DFT results

We ran r²SCAN+U on Ba₂BiNiO₆ (Fm-3m) and found that its saturation magnetization is 0.084 T and its degree of spin polarisation at the Fermi energy is 100 %.

When BaCo₂O₈V₂ (R-3) is calculated with r²SCAN+U, the bulk modulus B0 is 75 GPa.

When LaSc5Ru4 (P4/mmm) is calculated with DFT (r2SCAN), the color coordinate L* is 74, the CIELAB a* is -2, the colour coordinate b* is 4 and the CIE 1976 a,b chroma is 5.

When AcSbOS2 (P4/nmm) is calculated with r²SCAN+rVV10, the average electron effective mass is 0.18 m_0.

We ran DFT (r2SCAN) on AgIn₃Mg₁₂ (P4/mmm) and found that its shear modulus of elasticity is 23.1 GPa, its Young modulus is 59.5 GPa, its lateral contraction ratio ν is 0.29, its D_calc is 3.57 g/cm^3, its B is 46.2 GPa and its AU is 0.24.

We ran r²SCAN+rVV10 on AlH₅ (P2/m) and found that its hole density-of-states effective mass is 3.1 m_0, its hole effective density of states (Nv) at 300 K is 1.4e+20 per cm³ and its E(VB) − E(VB−1) is 2.08 eV.

We ran DFT (r2SCAN) on TaNiRuPt (Pmmm) and found that its unscreened Drude plasma energy is 3.99 eV, its lowest principal unscreened plasma frequency is 3.29 eV, its energy of the lowest plasmon mode is 14.59 eV, its solar absorptance of an opaque sample is 39 %, its visible light transmittance of a 10 nm film is 9 % and its width of the hyperbolic frequency range is 0.00 eV.

We ran DFT (r2SCAN) on LaPtZn₄ (Pmma) and found that its volume-specific absorption cross-section σ_abs/V of a small sphere in H₂O (400–700 nm) is 20 μm²/μm³ and its volume-specific absorption cross-section σ_abs/V of a small sphere in H₂O (700–1350 nm) is 6.0 μm²/μm³.

We ran r²SCAN+U on FeNa₂O₄Sn (P2/m) and found that its maximum integrated spin magnetization within an atomic sphere is 3.49 Bohr magnetons.

When Cl₇Pu₃Te (P3m1) is calculated with r²SCAN+rVV10, the Pu local moment is 4.73 Bohr magnetons and the Te local moment is -0.11 Bohr magnetons.

We ran DFT (r2SCAN) on Sn₃Sr₂Zn₂ (Cmcm) and found that its R(450 nm) is 56 %, its R(550 nm) is 59 %, its R(633 nm) is 58 % and its R(650 nm) is 58 %.

We ran DFT (r2SCAN) on Nb₃RuTi₂ (P6₃/mmc) and found that its DOS at EF is 0.55 per eV per atom.

When ScSbO4 (Cmmm) is calculated with DFT (r2SCAN), the elastic constant C44 is 80.4 GPa, the elastic constant C55 is 135 GPa and the elastic constant C66 is 39.7 GPa.

When ZrMoC2 (R-3m) is calculated with DFT (r2SCAN), the bulk modulus B0 is 289 GPa.

We ran r²SCAN+rVV10 shifted to the HSE06 gap on Cl₆Na₃Sn (R3) and found that its no(589 nm) is 1.84 and its refractive index nc at 589 nm is 1.80.

We ran r²SCAN+rVV10 shifted to the HSE06 gap on CaGeSe₂ (P2₁/m) and found that its calculated E_onset − Eg is 0.01 eV, its E_onset (direct absorption, α = 10/μm) is 1.64 eV and its ideal solar cell efficiency for a 0.5 μm thick absorber with direct absorption only is 32.1 %.